At the DFT (PBE) level, tetragonal Cs2LaTa2O8 (cesium lanthanum tantalum oxide) [P4/mmm] (+0.8% uniaxial strain along [100]) shows a unit cell dimension c of 15.36 Å, a D_calc of 6.256 g/cc, an average nearest-neighbor distance of 2.316 Å, a shortest Cs–X distance (X in the first shell) of 3.257 Å, a longest Cs bond length in the first coordination shell of 3.374 Å and a mean lateral strain ε_lat of -0.141 %.